Crystal  Symmetry  Case  Functional  Remark  Quadrupole coupling eQVzz/h of ⁶⁹Ga [MHz]  Net spin on the atom (in its Voronoi cell) [electrons]
wurtzite GaN  P63mc  In on Ga's site next to Mn on Ga's site, charge +1, spin 3/2, about C1 symmetry, nucleus: Ga with 4 N at 1.93 to 1.97 Å, 3.21 Å from the atom with the most spin  r²SCAN on HSE06 geometries  -  11.3  0.014
β-Ga2O3  C2/m  Sn on Ga's site next to interstitial O, charge 0, spin 1/2, on the Ga site with 6 O at a mean 2.00 Å, about C1 symmetry, nucleus: Ga with 6 O at 1.93 to 2.10 Å, 2.77 Å from the atom with the most spin  r²SCAN on HSE06 geometries  this charge is never the stable one  15.0  -0.003